* RuAl/AlSb(001) stack: r²SCAN interfacial energy 0.71 J/m²
* Gd/BAs(110) stack: r²SCAN interfacial energy -2.65 J/m²
* ErPt2/BeTe(110) stack: r²SCAN interfacial energy 0.27 J/m²
* TiSi on H-terminated diamond(001): r²SCAN interfacial energy 1.99 J/m²
* TiAl on Ga2AsP(001): r²SCAN interfacial energy 0.44 J/m²
* ScRh on AlGaN2(0001): r²SCAN interfacial energy 1.05 J/m²
* Ni5Ga3/O-terminated diamond(100) stack: r²SCAN interfacial energy -1.74 J/m²
* Gd3Si5/GaN(000-1) stack: r²SCAN interfacial energy 0.43 J/m²
* Lu5Si3/Si(100) stack, with interfacial Li: r²SCAN interfacial energy 0.79 J/m²
* ScRh on InAs(001): r²SCAN interfacial energy 0.25 J/m²
* ZrGe/Ge(110) stack: r²SCAN interfacial energy 1.16 J/m²
* MoRh3/6H-SiC(0001) stack: r²SCAN interfacial energy 0.21 J/m²
* Zn/CdTe(001) stack: r²SCAN interfacial energy 0.38 J/m²
* Nb3Sn on H-terminated diamond(001): r²SCAN interfacial energy 1.37 J/m²
* Mo2B on diamond(001): r²SCAN interfacial energy 3.79 J/m²
* LaRh2/ZnO(0001) stack: r²SCAN interfacial energy -2.93 J/m²
* Ta2C/ZnS(001) stack: r²SCAN interfacial energy 0.41 J/m²
* TiNi/Ge(110) stack: r²SCAN interfacial energy 0.42 J/m²
* Ir/GaAs(100) stack: r²SCAN interfacial energy 1.18 J/m²
* Hf4CuSi4/diamond(110) stack: r²SCAN interfacial energy 3.10 J/m²
* Cr/ZnS(110) stack: r²SCAN interfacial energy 1.71 J/m²
* Mo2B/Ge(110) stack: r²SCAN interfacial energy 1.52 J/m²
* SrGe/Si(110) stack: r²SCAN interfacial energy 0.64 J/m²
* AuCu3 on O-terminated diamond(001): r²SCAN interfacial energy -0.79 J/m²
* ReB2/GaAs(110) stack: r²SCAN interfacial energy 2.68 J/m²
* Mo2B/GaN(000-1) stack: r²SCAN interfacial energy 2.13 J/m²
* Ta/N-terminated diamond(100) stack: r²SCAN interfacial energy 1.49 J/m²
* YGe/ZnTe(110) stack: r²SCAN interfacial energy 0.00 J/m²
* Mo3Ga on Si(001): r²SCAN interfacial energy 1.40 J/m²
* PtGa2/ZnO(000-1) stack: r²SCAN interfacial energy 0.98 J/m²
* VSb2/Ge(100) stack: r²SCAN interfacial energy 0.71 J/m²
* Ta5Si3/Si(100) stack, with interfacial Sr: r²SCAN interfacial energy 1.23 J/m²